Calculated properties

Within r2SCAN+rVV10, (C2H6)(CH4)(HCl)2(PBrF2) in No. 2 is found to have a magnetic moment per atom of 0.00 μ_B/atom. LaVO4 in I41/a was studied in DFT-r2SCAN, where its shear modulus equals 48 GPa and its tensile modulus equals 129 GPa. ScTeS in No. 2 was studied in DFT-r2SCAN, where its bulk modulus equals 19 GPa. Within r2SCAN+U+rVV10, MnV3Cl8 in No. 164 is found to have a calculated E_gap of 2.72 eV. Nb2O3F3 in No. 216 was studied in DFT-r2SCAN, where its r.m.s. velocity on the Fermi surface equals 0.86 10⁵ m/s. Within Meep, on r2SCAN with the gap of HSE06, SrLaNiH5 in No. 11 is found to have a wire-grid polarizer extinction ratio at 193 nm of 29.2 dB and a pass-axis transmittance of the wire grid at 193 nm of 28 %. Within DFT-r2SCAN, Hf6Tl2O in No. 225 is found to have a D_calc of 14.11 g/cm3 and a cohesive energy of 5.59 eV per atom. Cs6BeBi2Te in No. 166 was studied in r2SCAN+rVV10, where its D_calc equals 4.21 g/cm3, its energy relative to competing phases equals 39 meV/atom and its cohesive energy equals 2.28 eV per atom.